Calculated properties

* freestanding 1T-HfSe2 monolayer with one Pt adatom: rev-vdW-DF2 (remark: not checked against measurements) E_f(q = 0), μ_Pt = μ(fcc Pt) 1.19 eV
* CH-for-Se substitution in a free-standing octahedral (1T) ZrSe2 monolayer: r2SCAN+rVV10 (remark: depends on the cell's size; not checked against measurements) formation energy when neutral (from graphite, H2 gas and solid Se) 3.04 eV
* substitutional defect Mn_Pt in an unsupported 1T-PtSe2 sheet one monolayer thick: rev-vdW-DF2 (remark: not checked against measurements) formation energy when neutral (from α-Mn and fcc Pt) -0.02 eV
* Ni on Mo's site beside an adatom of H in free-standing monolayer 2H-MoS2: HSE06 (remark: a hybrid suits the metal reservoir poorly; a lower bound, as the guest's own compounds aren't counted; not checked against measurements) formation energy when neutral (Mo-rich, with Ni from fcc Ni and H from H2 gas) 4.31 eV, formation energy when neutral (S-rich, with Ni from fcc Ni and H from H2 gas) 1.39 eV
* single nitrogen atom adsorbed on a suspended GaS monolayer: HSE06 (remark: the same atoms are lower as another defect; not checked against measurements) E_form (neutral, from N2 gas) 3.67 eV
* Fe on Te's site in free-standing monolayer 2H-MoTe2: rev-vdW-DF2 (remark: a lower bound, as the guest's own compounds aren't counted; not checked against measurements) E^f(q = 0) at the Mo-rich limit, Fe chemical potential set by bulk bcc Fe 2.96 eV, E^f(q = 0) at the Te-rich limit, Fe chemical potential set by bulk bcc Fe 3.23 eV
* substitutional defect La_Mo in an unsupported 2H-MoSe2 sheet one monolayer thick: HSE06 (remark: not checked against measurements) formation energy when neutral (from double-hcp La and bcc Mo) 1.55 eV
* V_S–Ta_Hf defect complex in free-standing 1L 1T-HfS2: rev-vdW-DF2 (remark: depends on the cell's size; a carrier spreads over the cell; a lower bound, as the guest's own compounds aren't counted; not checked against measurements) E^f(q = 0) at the Hf-rich limit, Ta chemical potential set by bulk bcc Ta 2.95 eV, E^f(q = 0) at the S-rich limit, Ta chemical potential set by bulk bcc Ta 0.59 eV
* freestanding monolayer 2H-WSe2 with OH2 at the Se site: rev-vdW-DF2 (remark: the same atoms are lower as another defect; a lower bound, as the guest's own compounds aren't counted; not checked against measurements) E_f(q=0) under W-rich conditions with O and H from O2 and H2 gas, respectively -0.69 eV, E_f(q=0) under Se-rich conditions with O and H from O2 and H2 gas, respectively 0.05 eV
* Ta_W in free-standing monolayer 2H-WS2 under 2% biaxial compressive strain: rev-vdW-DF2 (remark: depends on the cell's size; a carrier spreads over the cell; a lower bound, as the guest's own compounds aren't counted; not checked against measurements) E^f(q = 0) at the W-rich limit, Ta chemical potential set by bulk bcc Ta -0.28 eV, E^f(q = 0) at the S-rich limit, Ta chemical potential set by bulk bcc Ta -2.73 eV
* aluminum adatom defect on an unsupported buckled honeycomb arsenic monolayer: HSE06 (remark: depends on the cell's size; not checked against measurements) E_f(q = 0), μ_Al = μ(fcc Al) 1.99 eV
* substitutional phosphorus on the nitrogen sublattice of an unsupported β-ZrNCl monolayer: HSE06 (remark: not checked against measurements) formation energy when neutral (from black P and N2 gas) 4.01 eV
* aluminum substituting for germanium in a free-standing black-phosphorus-like puckered GeS monolayer: HSE06 (remark: a lower bound, as the guest's own compounds aren't counted; not checked against measurements) E_form of the neutral defect, Ge-rich, Al reference: fcc bulk -0.72 eV, E_form of the neutral defect, S-rich, Al reference: fcc bulk -1.17 eV
* Al-for-Sn substitution in a freestanding monolayer of SnO: HSE06 (remark: a lower bound, as the guest's own compounds aren't counted; not checked against measurements) E_form of the neutral defect, Sn-rich, Al reference: fcc bulk -1.49 eV, E_form of the neutral defect, O-rich, Al reference: fcc bulk -3.85 eV
* Ti on Mo's site in free-standing monolayer MoSSe (Janus 2H): r2SCAN+rVV10 (remark: not checked against measurements) E_f(q = 0), μ_Ti = μ(hcp Ti), μ_Mo = μ(bcc Mo) -0.39 eV
* Cr on W's site in free-standing monolayer 2H-WTe2: HSE06 (remark: a hybrid suits the metal reservoir poorly; a lower bound, as the guest's own compounds aren't counted; not checked against measurements) E^f(q = 0) at the W-rich limit, Cr chemical potential set by bulk bcc Cr 0.41 eV, E^f(q = 0) at the Te-rich limit, Cr chemical potential set by bulk bcc Cr 0.02 eV
* Pt on P's site in free-standing monolayer phosphorene: rev-vdW-DF2 (remark: depends on the cell's size; the same atoms are lower as another defect; not checked against measurements) formation energy when neutral (from fcc Pt and black P) 0.79 eV, neutral formation energy with μ_P from the monolayer itself and the rest from the elements 0.89 eV
* Si-for-Se substitution in a freestanding monolayer of GaSe: rev-vdW-DF2 (remark: a lower bound, as the guest's own compounds aren't counted; not checked against measurements) neutral dopant formation energy in Ga-rich conditions with diamond-structure Si as the dopant reference 1.57 eV, neutral dopant formation energy in Se-rich conditions with diamond-structure Si as the dopant reference 2.63 eV